Crystal	Symmetry	Functional	E_form [eV atom⁻¹]	experimental value
zinc indium telluride (ZnIn2Te4)	I-4	DFT-PBEsol	-0.32	-
lawrencite (iron dichloride)	R-3m	PBE+U	-1.26	formation enthalpy = -342 kJ/mol (trigonal)
ottemannite Sn2S3	Pnma	PET-OMATPES (a learned potential that was trained on r2SCAN), at its own relaxed structure and not DFT's	-0.47	formation enthalpy = -263.59 kJ/mol (298 K)
BST 50/50 (BaSrTi2O6)	Fm-3m	LAK	-3.42	-